First-principles data

r2SCAN gives tetragonal LuB2C2 (P4/mbm, tetragonal) (metal: Mg) a cathodic limit vs. Mg of 0.00 V and a Mg capacity of the first reduction step of 0 mAh/g.